Simulation summary

r2SCAN+rVV10 predicts that GaN(0001) with every outermost Ga singly capped (OH:H2O = 3:1), after adsorptive uptake of 5.7 HF nm⁻² (1.05 nm² cell) (remark: a rebuilt layer, which a real surface needn't reach; the polar slab has an unscreened field; the starting surface has a lower form) has a mean Bader charge before the modification (surface O bonded to 1 H of the added atoms) of -1.26 e and a mean Bader charge after the modification (surface O bonded to 1 H of the added atoms) of -1.28 e.
rev-vdW-DF2 with HSE06 band edges predicts that substitutional S on the O site (S(O)) in B1 magnesium monoxide (with the pure elements as reservoirs) (remark: not checked against measurements) has a formation energy with Fermi level in mid gap of 5.59 eV and a most stable charge with Fermi level in mid gap of 0.00 e.
RPBE gives a single Si vacancy at the mixed Hf/Si-terminated HfSi(001) surface (FeB type) (ideal cut, lowest-energy termination) (remark: the same calculation in r2SCAN missed its lab check on pure metals' adatoms; this ideal face wouldn't be stable in equilibrium) a migration barrier (along [010]) of 2.12 eV, an activation energy of diffusion, formation plus migration (along [010], stoichiometric crystal at 300 °C) of 3.60 eV, a migration barrier (across [010]) of 2.66 eV and an activation energy of diffusion, formation plus migration (across [010], stoichiometric crystal at 300 °C) of 4.14 eV.
HSE06 gives three-coordinate As bonded to three O atoms in place of a dangling-bond Si near the boundary between SiO2 and the ±(0001) faces of 4H-SiC (4.6 Å into the amorphous SiO2 from interface 1, the Si face, (0001), of 4H-SiC against SiO2) (remark: one site in one model; this method missed its lab check) an isotropic As-75 hyperfine coupling of the atom with the most spin (charge state -1) of 11.7 MHz.
r2SCAN+rVV10 gives the reaction [C6H6N]* + Ru(cymene)(chd) → [C6H6N]Ru(cymene)* + chd (Ru(cymene)(chd) = (1,3-cyclohexadiene)(p-cymene)ruthenium) at a full inhibitor layer of aniline (bound by aniline → C6H6N* + ½ H2; 1.9 per nm²) on pristine Ru(0001) (1.57 nm² cell) (remark: not checked against measurements; a spectator ligand has slipped on or left its metal) a reaction energy (from the separated reactants to the separated products) of 0.02 eV.
r2SCAN+rVV10 predicts that gadolinium-doped tetragonal HfO2 (space group P42/nmc) with Gd on 6.25% of its cation sites and compensating vacancies on 1.56% of its O sites (clamped to the polar phase's (111) plane at -1% biaxial strain, in its own lowest orientation, one quasi-random Hf30Gd2O63 cell) (remark: this method missed its lab check; the tetragonal cell is distorted, and is tetragonal only on average) has a mean static permittivity (at fixed strain) of 30.3, a static permittivity normal to the film (at fixed strain, with its fourfold axis at about 55° to the film's normal) of 28.2, a lowest principal static permittivity (at fixed strain) of 20.8, a middle principal static permittivity (at fixed strain) of 32.1 and a highest principal static permittivity (at fixed strain) of 38.1.
optB88-vdW//rev-vdW-DF2 predicts that the reaction CH3CH* → CH2CH* + H* on Ni/Si-terminated NiSi(111) (remark: not checked against measurements) has a reaction energy (each species adsorbed separately) of -0.64 eV.
r2SCAN+rVV10 on rescaled rev-vdW-DF2 geometries gives Sn in place of one Si atom 1.5 Å below the Si-terminated CoSi2(111) surface (remark: the same calculation in rev-vdW-DF2 missed its lab check on pure metals; the thin clean slab is slightly more stable with its upper planes slid; metastable, as the impurity lies lower away from the site) a substitution energy (Sn taken from solid α-Sn, Si returned to solid Si) of 1.95 eV and a segregation energy (from the like site 6.1 Å deep, negative if this site is favored) of 0.10 eV.
r2SCAN+rVV10 gives adsorbed TiCl4 on a bare monoclinic ZrO2 (001) surface (coverage 0.93 per nm², reacted: split into TiCl3 (on O and Zr) and Cl (on Zr), 1 Ti-Cl bond opened) (remark: not checked against measurements; the surface is metastable, as it has a lower form; other products may be lower) a reactive adsorption energy from the gas (negative if exothermic) of -4.07 eV.
HISS gives H_i point defect near the interface of a-Al2O3 on a-InGa3Zn2O8 (1.9 Å into the amorphous Al2O3 from interface 1, bonded to 1 O at charge +1, bonded to 1 Ga at charge -1) (remark: one site in one model; the H stays a proton, with its electrons on the stack's own atoms; its depth differs with its charge; the same calculation in HSE06 missed its lab check) an effective correlation energy U (charge 0) of -0.86 eV.
HSE06 on r2SCAN+rVV10 geometries gives a 5-layer stack of WSe2 in AbA BcB AbA BcB CaC stacking (sites lettered from the bottom, anions in capitals) (remark: not checked against measurements) a conduction band minimum relative to the vacuum above (at 0.56 of the way from Γ to K) of -3.657 eV, a share of the conduction band minimum on layer 1 from the bottom of 10 %, a share of the conduction band minimum on layer 2 from the bottom of 24 %, a share of the conduction band minimum on layer 3 from the bottom of 38 %, a share of the conduction band minimum on layer 4 from the bottom of 21 % and a share of the conduction band minimum on layer 5 from the bottom of 5 %.
transition-state theory on optB88-vdW//r2SCAN+rVV10 predicts that Ge2H6 adsorbed on 2×1 reconstruction of the Si0.5Ge0.5 (100) surface terminated with one chlorine per dimerized atom (1.22 nm² cell) (remark: not checked against measurements; a lower, reacted state exists; one random arrangement of the alloy) has a log10 of the rate constant of molecular desorption in s⁻¹ (150 °C) of 12.6.
HSE06 on r2SCAN geometries gives an O atom (neighbours Ga at 1.79 Å (which has 4 O), Ga at 1.85 Å (3 O), Zn at 1.95 Å (4 O); 2.83 Å from the defect) at an O vacancy holding one H (charge 0; as H on metal; the missing O was bonded to 2 Ga and 1 Zn; nearest metals Ga at 1.8 Å, Ga at 2.1 Å, Zn at 2.4 Å, Ga at 3.6 Å and Ga at 3.6 Å) in a-GaZnO (Ga:Zn = 2:1) (remark: not checked against measurements; a learned potential made the glass; it may ionize in a larger cell; this form is never the stable one in HSE06) an isotropic ¹⁷O hyperfine coupling of -70.0 MHz, a principal ¹⁷O hyperfine value (smallest in size) of -61.6 MHz, a principal ¹⁷O hyperfine value (middle in size) of -61.8 MHz and a principal ¹⁷O hyperfine value (largest in size) of -86.5 MHz.
DD-PBE0 on HSE06 geometries gives interstitial Mo (Mo(i)) in monoclinic hafnium(IV) oxide (charge +2, spin 1, about Ci symmetry, nucleus: Hf with 7 O at 2.03 to 2.25 Å, 3.3 Å from the atom with the most spin, mean of 2 alike) (remark: hardly checked against measurements for such a metal; the ground state is unsure; the isotropic part lacks core polarization) an isotropic ¹⁷⁷Hf hyperfine coupling a of 2.19 MHz and an axial ¹⁷⁷Hf hyperfine coupling b (A∥ = a + 2b) of 0.12 MHz.
harmonic transition-state theory on RPBE//rev-vdW-DF2 predicts that the reaction cyclo[C(CH2CH3)(SiI)CHCHCHCH]* → (EtCp)* + SiI* on Si-terminated IrSi(011) (axes b < a < c) has a log10 of the forward rate constant in s⁻¹ (200 °C) of 3.8, a log10 of the forward rate constant in s⁻¹ (300 °C) of 5.4 and a log10 of the forward rate constant in s⁻¹ (400 °C) of 6.6.
RPBE predicts that AlN (space group P63mc) (wurtzite structure, under a constant hydrostatic pressure of 4 GPa) has a lattice constant a of 3.126 Å and a lattice constant c of 5.006 Å.
r²SCAN predicts that a Zn atom (bonded to 4 O; 2.82 Å from the defect) at interstitial H (charge +1; as a hydroxyl; nearest metals Zn at 2.4 Å, Zn at 2.5 Å, In at 2.6 Å, Ga at 2.6 Å and In at 2.7 Å) in amorphous 1:3:2 indium-gallium-zinc oxide (remark: not checked against measurements; a learned potential made the glass; without the cell's charged background, about 0.2 eV higher per unit of positive charge; with the core hole its sign may differ) has an initial-state Zn 1s binding-energy shift (relative to its element's mean in the defect-free film) of -0.29 eV and an initial-state Zn 1s binding-energy shift (relative to the same atom without the defect) of -0.06 eV.
r2SCAN+rVV10 predicts that the reaction [CH2O]* + Mo(NtBu)2(NMe2)2 → NMe2* + [CH2O]Mo(NtBu)2(NMe2)* (Mo(NtBu)2(NMe2)2 = bis(tert-butylimido)bis(dimethylamido)molybdenum) at a full inhibitor layer of trimethoxy(propyl)silane (bound by Si(nPr)(OMe)3 → SiC5H13O2* + CH2O* + ½ H2; 2.0 per nm²), less one molecule per cell, on pristine W(110) (1.48 nm² cell) (remark: an unconfirmed saddle; the reference layer relaxed to a lower form) has a reacting Mo-O distance at the transition state of 2.10 Å, a reacting Mo-N distance at the transition state of 3.00 Å and a reacting N-W distance at the transition state of 2.12 Å.
HSE06 on r2SCAN geometries gives a Ga atom (neighbours O at 1.81, 1.83, 1.84 and 2.02 Å; nearest metal Ga at 2.88 Å; 4.67 Å from the defect) at an O vacancy holding one H (charge 0; as H on metal; the missing O was bonded to 3 Ga; nearest metals Ga at 1.8 Å, Ga at 2.0 Å, Ga at 2.6 Å, Ga at 2.7 Å and Ga at 3.0 Å) in amorphous Ga2O3 (remark: not checked against measurements; a learned potential made the glass; it may ionize in a larger cell; this method's Ga and In couplings were 30 to 70% too small in two measured radicals; the isotropic part lacks core polarization; this form is never the stable one in HSE06) an isotropic ⁶⁹Ga hyperfine coupling of 171 MHz, a principal ⁶⁹Ga hyperfine value (smallest in size) of 162 MHz, a principal ⁶⁹Ga hyperfine value (middle in size) of 163 MHz and a principal ⁶⁹Ga hyperfine value (largest in size) of 186 MHz.
RPBE on rescaled rev-vdW-DF2 geometries predicts that Ni in place of one Ta atom 1.3 Å below the Al-terminated Al3Ta(110) surface (remark: the same calculation in rev-vdW-DF2 missed its lab check on pure metals) has a substitution energy (Ni taken from ferromagnetic solid Ni, Ta returned to solid Ta) of 0.99 eV and a segregation energy (from the like site 4.0 Å deep, negative if this site is favored) of 0.24 eV.
PBEsol on r2SCAN+rVV10 geometries predicts that Al/Ta co-substituted rutile TiO2 (4 Al and 4 Ta per 8 f.u., each replacing one Ti) (lowest arrangement found, stress-free, space group P-421m, the ideal rutile cell's axes a ≤ b) (remark: not checked against measurements) has a mean Born effective charge of O along a of -2.47 e, a mean Born effective charge of O along b of -2.47 e and a mean Born effective charge of O along c of -2.61 e.
r2SCAN-D4//ωB97X-D3(BJ) predicts that gaseous VI4 (name: vanadium tetraiodide) (remark: not checked against measurements; probably a little low, as the bonds to iodine come out too short) has a vertical electron affinity of 3.26 eV and an anion vertical detachment energy of 3.70 eV.
transition-state theory on r2SCAN+rVV10 predicts that the reaction O-H* + Ru(tmm)(CO)3 → O-Ru(CO)3(tmm·H)* (Ru(tmm)(CO)3 = tricarbonyl(trimethylenemethane)ruthenium) at a full inhibitor layer of (dimethylamino)trimethylsilane (bound by SiMe3(NMe2) + H* → SiC3H9* + C2H7N; 3.9 per nm²), less one molecule per cell, on a-Ta2O5 with a surface OH coverage of 4.7 per nm² (1.27 nm² cell, gas at 10 Pa) (remark: not checked against measurements; one patch of a glass that a learned potential made; the slab has a lower form; with estimated vibrations) has a log10 of the prefactor of the reaction from the adsorbed state in s⁻¹ (250 °C) of 12.9 and a log10 of the rate constant of the reaction from the adsorbed state in s⁻¹ (250 °C) of -3.6.
r2SCAN+rVV10 predicts that Pca21-phase Hf0.5Zr0.5O2 doped with 3.12% La and 3.12% Al (cation-site basis) and containing 1.56% compensating O vacancies (O-site basis) (stress-free, one quasi-random Hf15Zr15LaAlO63 cell, uniform polarization reversal with the polar and spacer layers swapping roles) (remark: this method missed its lab check; another path to the same state is lower; real films switch at far lower fields) has an intrinsic coercive field from the path's steepest slope (forward) of 12.1 MV/cm and an intrinsic coercive field from the path's steepest slope (backward) of 12.8 MV/cm.
PBEsol predicts that one Ru atom coadsorbed with 0.25 monolayer of N on Cu(111) (remark: not checked against measurements; the adatom is metastable, as it's lower once it enters or rearranges the surface; it may sink or react before it hops; the added element's arrangement is assumed) has a hopping diffusion barrier in the easiest direction of 2.285 eV.
rev-vdW-DF2 on r2SCAN+rVV10 geometries gives the reaction Si-H + NH3 → Si-NH2 + H2 of one molecule with one Si-H bond in hydrogenated silicon nitride glass (SiN:H, H atomic fraction 20%) represented by Si44N62H26 (at one 1.48 Å bond picked for a low transition state, with the attacked Si bonded to H at 1.48, N at 1.72, N at 1.73 and N at 1.75 Å, and the leaving H to 1 Si) (remark: barely checked against measurements; the glass is a bond-switching model; probably about 0.2 eV too low, to judge by coupled cluster on molecules; the highest of 2 saddles) a transition-state energy (relative to the free gas and the empty glass) of 0.88 eV and an activation barrier (from the molecule's lowest state beside the bond) of 0.64 eV.
rev-vdW-DF2//r2SCAN+rVV10 predicts that the reaction Mo(C6H6)2 → C12H11Mo* + H* (by C-H scission) on Cu2O(100) model of the Cu native oxide, with 5.6 bridging OH sites per nm² (1.43 nm² cell) (remark: r2SCAN+rVV10 missed its lab check on barriers; a lower path may exist; a structure isn't fully relaxed) has a transition-state energy (relative to the separated reactants) of 0.81 eV.
RPBE on rescaled PBEsol geometries predicts that a freestanding 1.2-nm-thick (110)-oriented thin film of cobalt monoaluminide (space group Pm-3m, no. 221) (6 atomic layers, with 8.9 F atoms/nm² adsorbed in an ordered layer on the top face) has a density of states at the Fermi level (per atom of the conductor) of 0.501 states/(eV atom).
LAK + Boltzmann transport with a constant mean free path predicts that ThCr2Si2-type BaRh2As2 (r2SCAN structure) (remark: not checked against measurements) has a transverse orbital magnetoresistance Δρ/ρ (averaged over three axes, with field times mean free path at 100 T nm) of 0.91 %, a transverse orbital magnetoresistance Δρ/ρ (averaged over three axes, with field times mean free path at 1000 T nm) of 32 %, a longitudinal orbital magnetoresistance Δρ/ρ (averaged over three axes, with field times mean free path at 100 T nm) of 0.37 % and a longitudinal orbital magnetoresistance Δρ/ρ (averaged over three axes, with field times mean free path at 1000 T nm) of 12 %.
DD-RSH-CAM gives substitutional B on the Si site (B(Si)) in beta-trisilicon tetranitride (remark: this method missed its lab check on levels) an emission width at 300 K (electron capture at charge 0) of 0.76 eV.
PBE0-D3(BJ)//ωB97X-D3(BJ) gives the gas-phase dissociative ionization e⁻ + SnMe(NMe2)3 → SnMe(NMe2)2⁺ + NMe2 + 2 e⁻ (remark: not checked against measurements) a thermochemical threshold energy at 0 K of 8.42 eV.
r²SCAN gives substitutional Sb on the Ga site (Sb(Ga)) in IGZO (space group R3m, no. 160) (ordered model, neutral) a displacement of Sb from the lattice site of 0.17 Å.